YPt2Pd in P4/mmm, Ni substituting for Pt, 1 in 16
functional: SOGGA
DOS within ~0.4 eV of EF: 0.746 states/eV per atom

Ti5In in Amm2, (010) surface, 4.4 Å film
functional: r²SCAN
work function: 3.40 eV